Formula  System  Functional  Remark  Initial-state Zn 1s binding-energy shift (relative to its element's mean in the defect-free film) [eV]  Initial-state Zn 1s binding-energy shift (relative to the same atom without the defect) [eV]
amorphous InGaZnO4  Zn atom (bonded to 4 O; 3.64 Å from the defect) at an O vacancy (charge +2; the missing O was bonded to 1 In and 2 Zn; nearest metals In at 2.2 Å, Zn at 2.4 Å, Zn at 2.5 Å, Ga at 2.7 Å and Ga at 2.8 Å)  DFT (r2SCAN)  not checked against measurements; a learned potential made the glass; without the cell's charged background, about 0.2 eV higher per unit of positive charge; with the core hole its sign may differ  0.39  0.27